1. RbLiSe in P4/nmm: r2SCAN+rVV10 highest phonon frequency 380 cm-1, highest longitudinal phonon frequency at gamma 380 cm-1, mean phonon frequency 162 cm-1, Debye temperature of the mean phonon frequency 312 K, widest phonon gap 112 cm-1, zero point energy 30.2 meV/atom
2. full-Heusler InNi$_{2}$Ti: DFT-r2SCAN highest phonon frequency 247 cm-1, mean phonon frequency 160 cm-1, Debye temperature of the mean phonon frequency 308 K, widest phonon gap 0 cm-1, zero point energy 29.8 meV/atom, isochoric specific heat at 298 K 0.337 J/(g K)
3. Nb$_{4}$SiTe$_{4}$ in Pbam: r2SCAN+rVV10 (remark: may be too low, without LO-TO splitting) highest phonon frequency 530 cm-1
4. zinc chromium nitride Zn$_{3}$CrN$_{4}$ in Pmn2$_{1}$: DFT-r2SCAN highest phonon frequency 864 cm-1, highest longitudinal phonon frequency at gamma 864 cm-1, mean phonon frequency 386 cm-1, Debye temperature of the mean phonon frequency 740 K, widest phonon gap 118 cm-1, zero point energy 71.7 meV/atom
5. KNaO$_{5}$Si$_{2}$ in P2$_{1}$/c: DFT-r2SCAN highest phonon frequency 1163 cm-1, highest longitudinal phonon frequency at gamma 1163 cm-1, mean phonon frequency 445 cm-1, Debye temperature of the mean phonon frequency 853 K, widest phonon gap 137 cm-1, zero point energy 82.7 meV/atom
6. intermetallic HoCuIn in P$\bar{6}$2m: DFT-r2SCAN highest phonon frequency 201 cm-1, mean phonon frequency 115 cm-1, Debye temperature of the mean phonon frequency 221 K, widest phonon gap 9 cm-1, zero point energy 21.4 meV/atom, isochoric specific heat at 298 K 0.212 J/(g K)
7. H$_{6}$MnO$_{6}$Sr$_{2}$ in P2$_{1}$/c: r2SCAN+U highest phonon frequency 3745 cm-1, highest longitudinal phonon frequency at gamma 3745 cm-1, mean phonon frequency 824 cm-1, Debye temperature of the mean phonon frequency 1581 K, widest phonon gap 2611 cm-1, zero point energy 153.2 meV/atom
8. intermetallic CsPb in I4$_{1}$/acd: DFT-r2SCAN highest phonon frequency 133 cm-1, mean phonon frequency 53 cm-1, Debye temperature of the mean phonon frequency 102 K, widest phonon gap 36 cm-1, zero point energy 9.9 meV/atom, isochoric specific heat at 298 K 0.146 J/(g K)
9. Co$_{2}$O$_{6}$SbZn in P1: r2SCAN+U highest phonon frequency 687 cm-1, highest longitudinal phonon frequency at gamma 687 cm-1, mean phonon frequency 356 cm-1, Debye temperature of the mean phonon frequency 682 K, widest phonon gap 0 cm-1, zero point energy 66.1 meV/atom
10. NaInGe2O6 in C2/c: DFT-r2SCAN highest phonon frequency 917 cm-1, highest longitudinal phonon frequency at gamma 917 cm-1, mean phonon frequency 373 cm-1, Debye temperature of the mean phonon frequency 715 K, widest phonon gap 177 cm-1, zero point energy 69.3 meV/atom
11. RbFeCl3·2H2O in Pcca: r2SCAN+U highest phonon frequency 3551 cm-1, highest longitudinal phonon frequency at gamma 3551 cm-1
12. F$_{3}$FeO in P$\bar{1}$: r2SCAN+U+rVV10 highest phonon frequency 1611 cm-1, mean phonon frequency 306 cm-1, Debye temperature of the mean phonon frequency 587 K, widest phonon gap 940 cm-1, zero point energy 56.9 meV/atom, isochoric specific heat at 298 K 0.796 J/(g K)
13. CoF$_{2}$O$_{2}$ in P2/c: r2SCAN+U+rVV10 highest phonon frequency 1615 cm-1, mean phonon frequency 301 cm-1, Debye temperature of the mean phonon frequency 577 K, widest phonon gap 1110 cm-1, zero point energy 56.0 meV/atom, isochoric specific heat at 298 K 0.810 J/(g K)
14. ordered Sb$_{2}$Se$_{0.75}$S$_{2.25}$ in P$\bar{1}$: r2SCAN+rVV10 highest phonon frequency 336 cm-1, highest longitudinal phonon frequency at gamma 336 cm-1, mean phonon frequency 155 cm-1, Debye temperature of the mean phonon frequency 298 K, widest phonon gap 0 cm-1, zero point energy 28.8 meV/atom
15. NbO$_{7}$P$_{2}$ in P2$_{1}$: DFT-r2SCAN highest phonon frequency 1245 cm-1, highest longitudinal phonon frequency at gamma 1245 cm-1, mean phonon frequency 515 cm-1, Debye temperature of the mean phonon frequency 987 K, widest phonon gap 138 cm-1, zero point energy 95.7 meV/atom
16. BNiO$_{3}$ in R$\bar{3}$c: r2SCAN+U (remark: has imaginary modes; may be too low, without LO-TO splitting) highest phonon frequency 1226 cm-1
17. strontium bismuth zirconium oxide Sr$_{2}$BiZrO$_{6}$ in P2$_{1}$/c: DFT-r2SCAN (remark: has imaginary modes; may be too low, without LO-TO splitting) highest phonon frequency 681 cm-1
18. Sc2Te5O13 in P-1: r2SCAN+rVV10 highest phonon frequency 838 cm-1, highest longitudinal phonon frequency at gamma 838 cm-1, mean phonon frequency 343 cm-1, Debye temperature of the mean phonon frequency 658 K, widest phonon gap 29 cm-1, zero point energy 63.7 meV/atom
19. yttrium ruthenium oxide Y$_{3}$RuO$_{6}$ in R$\bar{3}$: DFT-r2SCAN highest phonon frequency 659 cm-1, mean phonon frequency 331 cm-1, Debye temperature of the mean phonon frequency 635 K, widest phonon gap 15 cm-1, zero point energy 61.5 meV/atom, isochoric specific heat at 298 K 0.427 J/(g K)
20. strontium zinc palladium fluoride SrZnPdF$_{6}$ in P312: DFT-r2SCAN highest phonon frequency 447 cm-1, highest longitudinal phonon frequency at gamma 447 cm-1, mean phonon frequency 230 cm-1, Debye temperature of the mean phonon frequency 441 K, widest phonon gap 36 cm-1, zero point energy 42.8 meV/atom
21. cadmium beryllium sulfide CdBeS$_{2}$ in P$\bar{4}$m2: DFT-r2SCAN highest phonon frequency 580 cm-1, highest longitudinal phonon frequency at gamma 580 cm-1, mean phonon frequency 268 cm-1, Debye temperature of the mean phonon frequency 513 K, widest phonon gap 19 cm-1, zero point energy 49.8 meV/atom
22. HgAl2S4 in Fd-3m: DFT-r2SCAN highest phonon frequency 454 cm-1, highest longitudinal phonon frequency at gamma 453 cm-1, mean phonon frequency 240 cm-1, Debye temperature of the mean phonon frequency 461 K, widest phonon gap 0 cm-1, zero point energy 44.7 meV/atom
23. ordered Mg$_{0.8}$Cd$_{0.2}$Se in P3m1: r2SCAN+rVV10 highest phonon frequency 338 cm-1, highest longitudinal phonon frequency at gamma 338 cm-1, mean phonon frequency 178 cm-1, Debye temperature of the mean phonon frequency 341 K, widest phonon gap 61 cm-1, zero point energy 33.1 meV/atom
24. strontium manganese iridium oxide SrMnIrO$_{6}$ in P312: r2SCAN+U highest phonon frequency 718 cm-1, mean phonon frequency 375 cm-1, Debye temperature of the mean phonon frequency 719 K, widest phonon gap 100 cm-1, zero point energy 69.7 meV/atom, isochoric specific heat at 298 K 0.388 J/(g K)
25. BiFO$_{2}$Sn in P2$_{1}$/m: DFT-r2SCAN highest phonon frequency 553 cm-1, highest longitudinal phonon frequency at gamma 553 cm-1, mean phonon frequency 248 cm-1, Debye temperature of the mean phonon frequency 475 K, widest phonon gap 0 cm-1, zero point energy 46.1 meV/atom
26. nickel indium boride Ni$_{21}$InB$_{20}$ in Pm$\bar{3}$m: DFT-r2SCAN highest phonon frequency 846 cm-1, mean phonon frequency 382 cm-1, Debye temperature of the mean phonon frequency 733 K, widest phonon gap 130 cm-1, zero point energy 71.1 meV/atom, isochoric specific heat at 298 K 0.495 J/(g K)
27. Ca2TaWO6 in P21/c: r2SCAN+U highest phonon frequency 797 cm-1, mean phonon frequency 332 cm-1, Debye temperature of the mean phonon frequency 638 K, widest phonon gap 61 cm-1, zero point energy 61.8 meV/atom, isochoric specific heat at 298 K 0.364 J/(g K)
28. calcium nickel oxide CaNi$_{4}$O$_{8}$ in R$\bar{3}$m: r2SCAN+U highest phonon frequency 675 cm-1, highest longitudinal phonon frequency at gamma 671 cm-1, mean phonon frequency 426 cm-1, Debye temperature of the mean phonon frequency 818 K, widest phonon gap 0 cm-1, zero point energy 79.3 meV/atom
29. MnFe3O5 in Cmcm: r2SCAN+U highest phonon frequency 635 cm-1, mean phonon frequency 320 cm-1, Debye temperature of the mean phonon frequency 615 K, widest phonon gap 0 cm-1, zero point energy 59.6 meV/atom, isochoric specific heat at 298 K 0.598 J/(g K)
30. CaOSZn in Cmc2$_{1}$: DFT-r2SCAN highest phonon frequency 613 cm-1, highest longitudinal phonon frequency at gamma 613 cm-1, mean phonon frequency 254 cm-1, Debye temperature of the mean phonon frequency 487 K, widest phonon gap 68 cm-1, zero point energy 47.2 meV/atom
31. Ag2PdF4 in I4/mmm: DFT-r2SCAN highest phonon frequency 543 cm-1, highest longitudinal phonon frequency at gamma 543 cm-1, mean phonon frequency 199 cm-1, Debye temperature of the mean phonon frequency 381 K, widest phonon gap 133 cm-1, zero point energy 36.9 meV/atom
32. barium zinc sulfide Ba$_{2}$ZnS$_{3}$ in Pnma: r2SCAN+rVV10 highest phonon frequency 328 cm-1, highest longitudinal phonon frequency at gamma 328 cm-1, mean phonon frequency 160 cm-1, Debye temperature of the mean phonon frequency 306 K, widest phonon gap 17 cm-1, zero point energy 29.7 meV/atom